Computed values

Cu2ZnSiSeS3 (Cm) by Boltzmann equation in r2SCAN -> share of the lattice thermal conductivity that is tunnelling between modes at 300 K by the Boltzmann equation in r2SCAN 1.75 %, ratio of the best direction's lattice thermal conductivity to the worst's at 300 K by the Boltzmann equation in r2SCAN 1.15, lattice thermal conductivity in its worst direction at 300 K by the Boltzmann equation in r2SCAN 6.38 W/(m K), mean width of the phonons, as a share of their frequency, at 300 K by the Boltzmann equation in r2SCAN 2.47 %, mean lattice thermal conductivity in r2SCAN at 300 K 6.72 W/(m K)
In2TeSe2 (I41md) by Boltzmann equation in r2SCAN+rVV10 -> share of the lattice thermal conductivity that is tunnelling between modes at 300 K by the Boltzmann equation in r2SCAN 5.55 %, ratio of the lattice thermal conductivity in r2SCAN with dispersion forces at 300 K in the best direction to that in the worst 1, lattice thermal conductivity in r2SCAN with dispersion forces at 300 K in the worst direction 1.20 W/(m K), mean width of the phonons, as a share of their frequency, in r2SCAN with dispersion forces at 300 K 2.0 %, mean lattice thermal conductivity at 300 K by the Boltzmann equation in r2SCAN 1.22 W/(m K)
Se16S2 (P-1) by Boltzmann equation in r2SCAN+rVV10 (remark: relaxed again to a c axis 7% shorter than its try's) -> share of the lattice thermal conductivity that is tunnelling between modes at 300 K by the Boltzmann equation in r2SCAN 15.20 %, ratio of the best direction's lattice thermal conductivity to the worst's at 300 K by the Boltzmann equation in r2SCAN 2.55, lattice thermal conductivity in its worst direction at 300 K by the Boltzmann equation in r2SCAN 0.41 W/(m K), mean width of the phonons, as a share of their frequency, at 300 K by the Boltzmann equation in r2SCAN 2.51 %, mean lattice thermal conductivity at 300 K by the Boltzmann equation in r2SCAN 0.82 W/(m K)
AuBa2As (Cmcm) by Boltzmann equation in r2SCAN+rVV10 -> share of the lattice thermal conductivity that is tunnelling between modes at 300 K by the Boltzmann equation in r2SCAN 6.70 %, mean width of the phonons, as a share of their frequency, at 300 K by the Boltzmann equation in r2SCAN 2.98 %
Be7Zn2HgTe10 (C2) by Boltzmann equation in r2SCAN+rVV10 -> share of the lattice thermal conductivity that is tunnelling between modes at 300 K by the Boltzmann equation in r2SCAN 1.97 %, ratio of the lattice thermal conductivity in r2SCAN with dispersion forces at 300 K in the best direction to that in the worst 1.1, lattice thermal conductivity in r2SCAN with dispersion forces at 300 K in the worst direction 6.72 W/(m K), mean width of the phonons, as a share of their frequency, in r2SCAN with dispersion forces at 300 K 0.7 %, mean lattice thermal conductivity at 300 K by the Boltzmann equation in r2SCAN 7.12 W/(m K)